{"formula": "ScZnGaIn", "sg": "#47", "xc": "MACE-MPA-0 (machine-learned potential)", "cell volume per atom [A^3/atom]": 18.9}
{"formula": "ScPtCoIn", "sg": "F-43m", "xc": "PBEsol", "cell volume per atom [A^3/atom]": 16.0}